DFT results

[HSE06 (partly with r2SCAN force constants) + T-matrix and Boltzmann transport] 4H-SiC (P63mc), Bi on Si's site, 4H polytype, hexagonal (h) Si site, charge +1, no free-carrier scattering, averaged over directions (remark: the same calculation in r2SCAN missed its lab check on dopants that give free carriers; the defect's scattering is probably a little low; from a small supercell, whose images affect the defect strongly): κL at 300 K with 1 × 10¹⁷ defects/cm³ = 463 W m⁻¹ K⁻¹, phonon thermal conductivity at 300 K and a defect density of 1 × 10¹⁸ cm⁻³ = 418 W m⁻¹ K⁻¹, lattice thermal conductivity (LTC) with 1 × 10^19 defects/cm^3 at T = 300 K = 306 W m⁻¹ K⁻¹, lattice thermal conductivity at 300 K for a defect concentration of 1 × 10²⁰ cm⁻³ = 139 W m⁻¹ K⁻¹
[LDA on r2SCAN+rVV10 geometries] Zr_Hf at the 180° domain wall on (010) in polar orthorhombic HfO2 (space group Pca2_1), with the tetragonal pattern reversed and the polar layers in register, which is locally Pbca, at +1% biaxial strain across the polar axis, charge 0, defect at (0, 0, 0) of the non-polar parent's cell, one defect per 53 Å² of wall, wall moving with oxygen crossing the cation plane (remark: not checked against measurements): barrier to the wall stepping through the defect in the more favourable direction = 0.856 eV, barrier to the wall stepping through the defect in the less favorable direction = 0.861 eV, overall barrier to wall passage through the defect, lower-barrier direction = 0.862 eV, overall energy barrier for the domain wall to pass the defect, harder direction = 0.864 eV, pristine-wall migration barrier for the same area of wall = 0.855 eV
[HSE06//r2SCAN+rVV10] rearranged configuration of F-bearing a-HfO2 after F-for-O substitution (0.8 O nm⁻², 2 F per O), removal of one surface atom as HfF4(g), cell area 1.20 nm² (remark: not checked against measurements; an upper bound; one patch of a glass that a learned potential made): energy of removal at the most favourable site found, using surface ligands where any are needed = 3.49 eV
[GGA-PBEsol] Pca2₁ HfO2 with an uncompensated oxygen-vacancy concentration of 1.56% of the O sublattice, (111) film, ε_biaxial = +2%, Hf32O63 per cell, monodomain, long axis ∥ x_1, P (vs. fluorite) along +x_3 (remark: not checked against measurements): piezoelectric charge constant d33,f of a clamped film, perpendicular to the film plane = -0.72 pm/V
[DD-r2SCAN] IGZO (InGaZnO4) (P2/m, monoclinic), tungsten on the gallium site, cation-ordered structure, lowest-energy configuration for each charge state (remark: not checked against measurements): ΔV_rel (q = +2, EF = EV) = 11.1 Å^3, relaxation volume ΔV_rel of the +2 charge state, Fermi energy at the conduction band edge = 18.4 Å^3
[r2SCAN+rVV10//rev-vdW-DF2] cyclic adsorbate cyclo[CH(O)CHCHCHCHCH] on a Mo(321) slab (remark: the same calculation in rev-vdW-DF2 missed its lab check): formation energy E_f with respect to gaseous H2O, CH4 and H2 = 4.17 eV
[ωB97M-V/C-PCM//B3LYP-D4] the aqueous oxidation of the Si-Sb bond of SiH2(OH)-SbH2 (a cluster model of antimony-doped silicon) by HO2⁻, 3 further explicit waters, etchant at 1 mol/L, multistep oxidation (remark: this method missed its lab check): ΔG‡ at 25 °C (maximum rise in G from the reactants or any prior minimum) = 32.7 kJ mol⁻¹, log10 of the Eyring rate constant per bond (s⁻¹) at 25 °C and 1 M etchant = 7.1
[r2SCAN ΔSCF] amorphous In-Ga-Zn oxide (In:Ga:Zn = 3:1:1), O atom (neighbours In at 2.13 Å (which has 5 O), Ga at 2.16 Å (5 O), In at 2.22 Å (5 O), In at 2.27 Å (5 O)), defect-free, quenched sample 2 (remark: not checked against measurements; a learned potential made the glass): O 1s core-level binding energy shift relative to the O average in the defect-free film = 0.05 eV
[transition-state theory with Eckart tunneling on PBE0-D3(BJ)//ωB97X-D3(BJ)] gas-phase protolysis Pt(MeCp)(CH3)3 + HI → Pt(MeCp)(CH3)2I + CH4 (remark: the same calculation in ωB97M-V missed its lab check on rates): log10 of the bimolecular rate constant in cm³/(molecule·s) at 100 °C (high-pressure limit) = -24.3, log10 of the bimolecular rate constant in cm³/(molecule·s) at 200 °C (high-pressure limit) = -22.2, log10 of the bimolecular rate constant in cm³/(molecule·s) at 300 °C (high-pressure limit) = -20.8, log10 of the bimolecular rate constant in cm³/(molecule·s) at 400 °C (high-pressure limit) = -19.8
[harmonic transition-state theory on RPBE//rev-vdW-DF2] CH3C(CH3)NC(CH3)(O)O* → CH3C(CH3)NC(CH3)O* + O* on Cu(111): log10 of the forward rate constant in s⁻¹ at 200 °C = 10.9, log10 of the forward rate constant in s⁻¹ at 300 °C = 11.2, log10 of the forward rate constant in s⁻¹ at 400 °C = 11.5, log10 of the backward rate constant in site⁻¹ s⁻¹ at 300 °C and unit coverages = 13.1
[r2SCAN ΔSCF on r2SCAN+rVV10 geometries] bare (0001) surface of α-Al2O3, N atom (in C6H18N3Zr; bonded to 2 C and Zr, and to Al of the surface; one of 2 alike) of reacted ZrCp(NMe2)3 (split into C6H18N3Zr (on Al and O) and C5H5 (on Al)), θ = 0.73 nm⁻² (remark: its lab check passed, but had no case like this; other products may be lower): nitrogen 1s ionisation energy referred to the adsorbate-free surface's vacuum level after calibration against a single measured line = 403.73 eV
[LAK + defect scattering theory] molybdenum disilicide (MoSi2) (I4/mmm, tetragonal), chlorine interstitial (remark: not checked against measurements; only the initial slope, as a whole at.% may add far less; may not be converged with the cell's size): Δρ0,avg/c in the dilute limit = 79.6 μΩ cm per at.%